DFT results

compound & system & method & remark & result \\
\hline
bare molybdenum (110) substrate & band of the symmetric N-H stretch of NH2 bonded to two Mo (2 modes per cell) at the reacting site after the step N2H4 → NH2* + NH2* (N2H4 dissociates at its N-N bond), 1.1 nm² cell & DFT-PBEsol & the product may have lower forms & average interatomic distance in the bonds that stretch 1.028 Å \\
OH–Si(111) with one OH on every atop site & band of the Mo-O stretch of O bonded to Mo and Si (mixed with the Si-O stretch of O bonded to Mo and Si; bend of OH bonded to Si; one mode per cell) at the reacting site after the step O-H* + MoO2Cl2 → O-MoO2Cl* + HCl, 1.2 nm² cell & DFT-PBEsol & an idealized termination; the product may have lower forms & average interatomic distance in the bonds that stretch 1.809 Å \\
bare ruthenium (0001) substrate & band of the symmetric Ru-N stretch of N bonded to two C and two Ru (mixed with the motion of the slab's own bonds; one mode per cell) at the reacting site before the step NMe2* → MeN=CH2* + H* (earlier: NMe2 is adsorbed alone), 1.0 nm² cell & rev-vdW-DF2 & - & average interatomic distance in the bonds that stretch 2.142 Å \\
clean (100) face of germanium with p(2×2)-ordered buckled dimers & band of the antisymmetric N-C stretch of CH3 bonded to N (mixed with the rock of CH3 bonded to N; the lower in wavenumber of 2 such; one mode per cell) at the reacting site after the step Hf(NMe2)4 → Hf(NMe2)3* + NMe2*, 1.3 nm² cell & rev-vdW-DF2 & the product may have lower forms & average interatomic distance in the bonds that stretch 1.477 Å \\
hydroxylated (101) face of α-cristobalite SiO$_2$ with 4.9 OH nm⁻² present as single silanols & band of the O-H stretch of weakly hydrogen-bonded OH bonded to Si (the lower in wavenumber of 2 such; one mode per cell) at the reacting site after the step O-H* + BCl3 → O-BCl2* + HCl, 1.6 nm² cell & DFT-PBEsol & the product may have lower forms & average interatomic distance in the bonds that stretch 0.983 Å \\
hydroxylated α-Al2O3(0001), with 15.3 bridging OH per nm² & band of the symmetric C-H stretch of CH3 bonded to C (2 modes per cell) at the reacting site after the step Ru(dmbd)(CO)3 → Ru(dmbd)(CO)2* + CO (dmbd = 2,3-dimethylbutadiene), 1.4 nm² cell & rev-vdW-DF2 & the product may have lower forms & average interatomic distance in the bonds that stretch 1.103 Å \\
hydroxylated (-111) face of monoclinic-phase HfO$_2$ with singly coordinated OH at 2.3 nm⁻² and bridging OH at 2.3 nm⁻² & band of the symmetric Ru-C stretch of CH bonded to two C and Ru (mixed with the bend of OH bonded to Hf and Ru; one mode per cell) at the reacting site after the step O-H* + Ru(EtCp)(dmpd) → O-Ru(EtCp)* + Hdmpd (dmpd = 2,4-dimethylpentadienyl), 1.3 nm² cell & DFT-PBEsol & the product may have lower forms & average interatomic distance in the bonds that stretch 2.116 Å \\
OH-terminated amorphous InGaZnO$_4$ (6.9 OH nm⁻²) & band of the Ga-O stretch of OH bonded to Ga (mixed with the bend of OH bonded to two Zn; the lower in wavenumber of 2 such; 2 modes per cell) at the reacting site before the step O-H* + WF6 → O-WF5* + HF, 1.2 nm² cell & rev-vdW-DF2 & one small patch, and a learned potential made the glass & average interatomic distance in the bonds that stretch 1.840 Å \\
(0001) surface of β-Si$_3$N$_4$ bearing 6.0 NH$_2$ and 6.0 NH per square nanometer & band of the antisymmetric Si-N stretch of NH bonded to two Si (one mode per cell) at the reacting site before the step N-H* + Si(nPr)Cl3 → N-Si(nPr)Cl2* + HCl, 1.5 nm² cell & rev-vdW-DF2 & - & average interatomic distance in the bonds that stretch 1.718 Å \\
bare GaN(10-10) surface with no adsorbates & band of the symmetric C-H stretch of CH3 bonded to N (2 modes per cell) at the reacting site after the step SiMe3(NMe2) → SiMe3* + NMe2*, 1.0 nm² cell & rev-vdW-DF2 & the product may have lower forms & average interatomic distance in the bonds that stretch 1.110 Å \\
AlN(10-10) with 1 ML OH atop surface Al and 1 ML H atop surface N (one per site) & band of the antisymmetric C-H stretch of CH3 bonded to N (the lower in wavenumber of 2 such; 5 modes per cell) at the reacting site after the step O-H* + Hf(NMe2)4 → O-Hf(NMe2)3* + HNMe2, 0.9 nm² cell & r2SCAN+rVV10 & the product may have lower forms & average interatomic distance in the bonds that stretch 1.103 Å \\
ZB ZnS(110) at a coverage of 1 H$_2$S per top-layer Zn (2/3 as H$_2$S*, 1/3 as SH* + H*) & band of the S-H stretch of weakly hydrogen-bonded SH2 bonded to Zn (the 3rd highest in wavenumber of 3 such; 2 modes per cell) at the reacting site before the step S-H* + SiMe3(NMe2) → S-SiMe3* + HNMe2, 1.2 nm² cell & rev-vdW-DF2 & - & average interatomic distance in the bonds that stretch 1.384 Å \\
bare hexagonal La2O3(0001) & band of the antisymmetric Si-C stretch of CH3 bonded to Si (mixed with the rock of CH3 bonded to Si; 2 modes per cell) at the reacting site after the step SiMe3(NMe2) → SiMe3* + NMe2*, 1.2 nm² cell & r2SCAN+rVV10 & the product may have lower forms & average interatomic distance in the bonds that stretch 1.870 Å; Cartesian harmonic force constant k coupling the two atoms along their bond 14.4 eV/Å²; contribution of the assigned motion to the band 52 % \\